Calculated properties

hexagonal GST-225 (+2% uniaxial strain along [11-20], other dimensions held) was studied in optB88-vdW, where its electron band mass equals 0.12 m_0.

ordered Hf0.5Ti0.5O2 [Pmmn, No. 59] (at 10 GPa) was studied in PBE, where its maximum first-shell bond length around titanium equals 1.957 Å and its relative change in volume ΔV/V_0 equals -5.483 %.

Within PBE+D3(BJ), BiSb [F-43m] is found to have a formation enthalpy of 0.36 eV/atom.

In2TlGaTe4 [I222, No. 23] (-3.6% biaxial strain in the (100) plane) was studied in PBEsol, where its V/N equals 28.4 Å^3/atom.

Within PBE, SnGeSeTe [R3m] (+1% biaxial strain in the (11-20) plane, other dimensions held) (remark: doubtful) is found to have a hole conductivity effective mass (directional harmonic mean) of 0.158 m_0.

Within PET-OMAD-S (machine-learned potential), MoNbN2 [P-6m2, No. 187] is found to have a formation enthalpy of -0.84 eV/atom.

Y3InN4 [R-3m, No. 166] (-2.4% uniaxial strain along [0001], other dimensions held) was studied in LDA, where its calculated VBM–CBM gap equals 0.79 eV.

La2FeAlO6 [R-3] was studied in PBE, where its largest atomic spin magnetic moment equals 4.122 μB.

ordered TiPtGe0.5Si0.5 [Pmn21, No. 31] was studied in PBEsol, where its V/N equals 14.9 Å^3/atom.

Within LAK, Pb3ZrTi2O9 [P4mm, No. 99] (remark: doubtful: it includes the strain energy of another functional's geometry) is found to have a formation enthalpy of -2.73 eV/atom.

Within LDA, Bi2SbSe3 [P3m1, No. 156] is found to have a V/N of 27.6 Å^3/atom.

Within r2SCAN+D3(BJ)-ATM, Ti3IrSi4 [Pm] (-2.25% uniaxial strain along [100]) is found to have a V/N of 14.1 Å^3/atom.

Within PBEsol, AgCrSnS4 [P2/m, No. 10] is found to have a magnetic moment per atom of 0.42 Bohr magnetons per atom.

Within HSE06@PBE, NaSbCl2I2 [P3m1, No. 156] (at 3 GPa) is found to have a calculated VBM–CBM gap of 2.09 eV.

Mo3Ru6Ni [P3m1] (+0.5% uniaxial strain along [1-100]) was studied in PET-OMat-S (machine-learned potential), where its V/N equals 14.2 Å^3/atom.

ordered Al0.75Ga0.25P [P-43m, No. 215] (+0.8% biaxial strain in the (111) plane) was studied in PBE, where its calculated direct band gap equals 1.591 eV.

Within MACE-MPA-0 (machine-learned potential), EuGeN2 [P3m1] (+1.2% uniaxial strain along [1-100]) (remark: doubtful: it relaxed to a cell whose proportions differ from the given one's by over 8%) is found to have a V/N of 16.1 Å^3/atom.

Within LDA, ZrTiS2Se2 [P3m1] is found to have a V/N of 20.7 Å^3/atom.

Within PBEsol, monoclinic ZrO2 [P21/c] (remark: doubtful) is found to have a hole conductivity effective mass (directional harmonic mean) of 2.646 m_0.

Mn2AuSi [P4/mmm, No. 123] was studied in PBEsol, where its magnetic moment per atom equals 0.00 Bohr magnetons per atom.

w-boron nitride (+1% biaxial strain in the (11-20) plane) was studied in GW (G0W0@LDA), where its calculated VBM–CBM gap equals 7.00 eV. Experiment gives unstrained BN (phase not stated) a band gap of 6.0 eV.

Sr2ZrTiO6 [I4/m] (+3% biaxial strain in the (110) plane, other dimensions held) was studied in PBEsol, where its ΔE vs. the undeformed cell equals 27.40 meV atom⁻¹ and its half-trace of the in-plane stress tensor (compression negative) equals 10.95 GPa.

Within HSE06, VSSe [P3m1, No. 156] is found to have a calculated VBM–CBM gap of 0.00 eV.

Within PBE, La2CoIn5Ga5 [I-4m2, No. 119] is found to have a calculated VBM–CBM gap of 0.00 eV.